crystal	space group	method	lattice constant a [Å]	lattice constant b [Å]	lattice constant c [Å]
ordered In0.5Ga0.375Al0.125N	Cm	PBEsol	12.34	3.335	11.63